DFT results

Task: estimate the GFN1-xTB (tight binding) result for SnSi2Ge3 [Imm2].
Answer: shear modulus (Hill average) 33.68 GPa, Young's modulus (Hill average) 87.86 GPa, Poisson's ratio (Hill average) 0.304, Vickers hardness (empirical estimate) 5.086 GPa, longitudinal speed of sound in a polycrystal 5.187 km/s and transverse speed of sound in a polycrystal 2.751 km/s

Task: estimate the PBEsol result for WTaAg2 intermetallic [Imm2, No. 44].
Answer: longest distance from Ag to its first shell of neighbours 3.340 Å

Q: What does PBEsol give for yuanjiangite (AuSn) (-1% [1-100] uniaxial strain)?
A: The computed band gap is 0.00 eV.
Measurements on unstrained AuSn (B8_1, P63/mmc) find a band gap of 0 eV (a metal, no gap).

Q: What does PBEsol give for BaVO2S [Pmm2, No. 25] (without spin polarization)?
A: The energy relative to the ferromagnetic start is 72.94 meV per V atom.

Q: What does PET-MAD-S 1.6 (machine-learned potential) give for AsAlNSb [R3m, No. 160]?
A: The lowest optical phonon at the zone centre (negative if imaginary) is -270.6 cm⁻¹.

Q: What does PBE+U give for Rb2MnO3 (rubidium manganese oxide) [Cmce, No. 64]?
A: The formation energy is -1.79 eV per atom.

Task: estimate the LDA result for lithium gallate [P4_12_12, No. 92] (at the lattice parameters of LiAlO2).
Answer: mean electron effective mass 0.41 electron masses

Q: What does PET-OMat-S (machine-learned potential) give for Co2InGe (cobalt indium germanide) [Fm-3m, No. 225] (remark: without LO-TO splitting)?
A: The highest zone-center phonon frequency is 203 cm⁻¹.

Task: estimate the HSEsol result for ordered Hf0.5Zr0.25Ti0.25O2 [P-42m, No. 111] (-2.4% isotropic strain within the (001) plane).
Answer: computed smallest direct gap 5.135 eV

Q: What does GFN1-xTB (tight binding) give for gallium nitride (+0.8% isotropic strain within the (11-20) plane)?
A: The energy relative to the unstrained cell is 1.020 meV/atom and the mean in-plane stress, positive in tension is 1.560 GPa.

Q: What does GW (G0W0 from PBE) give for zinc-blende cadmium sulfide (at a pressure of 4 GPa)?
A: The computed smallest direct gap is 2.298 eV.
Experimentally, CdS (zincblende, F-43m) at ambient pressure has a band gap of 2.4 eV (300 K, direct).

Task: estimate the rSCAN result for a two-dimensional (2D) nanosheet of tin disulfide (under an in-plane biaxial strain of +3%).
Answer: computed smallest direct gap 2.174 eV